Computed values

Compound & Space group & Case & Theory & Remark & Result & lab value \\
\hline
Gd$_{2}$GaSn & Amm2 & - & DFT (r2SCAN) & the magnetic order is undecided & maximum magnetic moment on an individual atom 7.27 Bohr magnetons; saturation magnetization 1.69 T; magnitude of the spin polarisation of the Fermi-level density of states 25 %; magnetic energy difference ΔE = E$_{other}$ − E$_{FM}$ (lowest-energy other order) 1 meV per magnetic atom & - \\
PaRu$_{2}$In & Fm-3m & - & DFT (r2SCAN) & - & average volume per atom 18.4 Å^3/atom & - \\
Mn3Ge5 & P-4n2 & - & DFT (r2SCAN) & - & ρλ figure of merit 25.7 10⁻¹⁶ Ω m²; resistivity × electron MFP, best axis 19.8 10⁻¹⁶ Ω m²; ρλ along the worst axis 30.3 10⁻¹⁶ Ω m²; charge-current spin polarization P$_{j}$ (majority spin positive) -3 % & - \\
Ho$_{2}$HfPt$_{9}$ & P4/mmm & - & DFT (r2SCAN) & 4f moments left out & net magnetization 0.00 μ_B/atom & - \\
K$_{2}$Ag$_{2}$GeS$_{4}$ & Fddd & neutral $\mathrm{V_{Ag}}$, Ag-rich & DFT (r2SCAN) & - & defect formation energy 1.17 eV & - \\
titanium & Pm-3n & no spin & DFT (r2SCAN) & - & E$_{f}$ 0.24 eV/atom & - \\
Nb$_{4}$NiGa(2 1 1) & P4/mcc & - & DFT (r2SCAN) & on (211), next to Nb & activation barrier E$_{a}$ for H$_{2}$(ads) dissociation calculated with the r2SCAN functional 0.07 eV; r2SCAN energy of H$_{2}$ fragments coadsorbed on neighboring sites -2.09 eV; energy of the H$_{2}$ dissociation transition state with the r2SCAN functional -0.37 eV & - \\
Pd$_{3}$Bi$_{2}$Te$_{2}$(0 0 1) & C2/m & - & DFT (r2SCAN) & - & surface energy 0.22 J/m2 & - \\
thenardite-type cadmium orthosilicate & - & - & DFT (r2SCAN) & - & static ε$_{r}$ 10.8 & - \\
KNaTe & Pnma & $\mathrm{Sb_{Te}}$ & the study of a defect (r2SCAN+rVV10, against HSE06's band edges) & - & defect formation energy E$_{f}$ (E$_{F}$ at midgap, most favorable chemical potentials) 0.72 eV & - \\
Sr$_{5}$Ta$_{4}$O$_{15}$ & P-3m1 & - & hybrid DFT (HSE06) & - & calculated direct band gap 4.51 eV & band gap 4.75 eV (hexagonal, powder) \\
Sr$_{26}$CaO$_{27}$ & Fm-3m & - & r2SCAN0 & - & net magnetization 0.00 μ_B/atom & - \\
Be2Sn2As3P & C2 & start: r²SCAN & G0W0@r2SCAN & - & minimum direct band gap E$_{g}$ (G0W0 on r2SCAN) 1.74 eV; G₀W₀/r²SCAN gap difference E$_{g}$(direct) − E$_{g}$(fundamental) 0.20 eV & - \\
Sr$_{2}$Rh$_{2}$Sb & C2/c & - & DFT (r2SCAN) & - & shear modulus 31 GPa; elastic modulus 80 GPa & - \\
ScNiB$_{2}$ & Pnma & face: (1 0 0) & DFT (r2SCAN) & - & minimum surface energy among terminations of the (100) plane 2.28 J/m2 & - \\
LiYSiO$_{4}$ & P2$_{1}$/c & - & DFT (r2SCAN) & - & ρ$_{calc}$ 3.76 g/cm³; energy relative to competing phases -8 meV/atom; cohesive energy of the solid 6.36 eV/atom & - \\
NbGa$_{2}$(1 0 6) & I4$_{1}$/amd & slab: large & RPBE & - & H adsorption energy (RPBE) -0.55 eV; N adsorption energy (RPBE) -1.48 eV; RPBE adsorption energy of H relative to that of N 0.926 eV & - \\
KReO4 & I41/a & neutral O vacancy & r2SCAN+rVV10 & - & total magnetic moment difference (cell with one vacancy minus perfect cell) 0.00 Bohr magnetons & - \\
bismuth copper oxyselenide & P4/nmm & - & hybrid DFT (HSE06) & - & calculated direct band gap 1.24 eV & - \\
HfVIr & Cmcm & - & DFT (r2SCAN) & the magnetic order is undecided & net magnetization 0.00 μ_B/atom & - \\
CdZn$_{3}$S$_{4}$ & P-43m & $\mathrm{H_{i}}$ & r2SCAN, against HSE06's band edges & - & donor level below the CBM 0.78 eV; depth of the defect's deepest level from the nearer band edge 0.78 eV; defect acceptor level above the valence band edge 2.16 eV; defect formation energy of interstitial hydrogen in the +1 charge state for E$_{F}$ at the top of the valence band 0.23 eV & - \\
Ag2CdSiS4 & Pmn21 & - & r2SCAN+rVV10 & - & ρ$_{calc}$ 4.60 g/cm³; energy relative to competing phases -7 meV/atom; cohesive energy of the solid 3.66 eV/atom & - \\
Li$_{2}$SrI$_{4}$(3 1 -1) & C2/m & - & r2SCAN+rVV10 & - & surface energy 0.21 J/m2 & - \\
Tc$_{3}$FeAl$_{4}$(1 0 3) & Pmma & - & DFT (r2SCAN) & - & E$_{vac}$ − E$_{F}$ 4.21 eV & - \\
LuB12 & Fm-3m & no spin & r2SCAN+rVV10 & - & E$_{f}$ -0.27 eV/atom & - \\
Hg$_{3}$TeS$_{2}$(3 3 -1) & Cc & - & r2SCAN+rVV10 & - & surface energy 0.32 J/m2 & - \\
Zr$_{2}$ZnSn$_{3}$ & Pmma & no spin & DFT (r2SCAN) & - & average volume per atom 21.6 Å^3/atom & - \\
RuBe3 & I4/mmm & - & DFT (r2SCAN) & - & net magnetization 0.00 μ_B/atom & - \\
Cs$_{3}$LaF$_{6}$ & C2/m & - & DFT (r2SCAN) & - & net magnetization 0.00 μ_B/atom & - \\
Ca$_{24}$Co$_{5}$GaO$_{36}$ & P-3 & - & r2SCAN+U & the magnetic order is undecided & maximum magnetic moment on an individual atom 1.10 Bohr magnetons; saturation magnetization 0.09 T; magnitude of the spin polarisation of the Fermi-level density of states 94 %; magnetic energy difference ΔE = E$_{other}$ − E$_{FM}$ (lowest-energy other order) 2 meV per magnetic atom & - \\
FeGa11Se30 & P1 & - & hybrid DFT (HSE06) & - & calculated band gap E$_{g}$ 1.53 eV & - \\
HfTa2N & P4/nmm & interstitial N & DFT (r2SCAN) & - & change in cell volume induced by one extra nitrogen atom 2.1 Å3; N-induced change in net cell magnetic moment (one atom added) 0.00 Bohr magnetons & - \\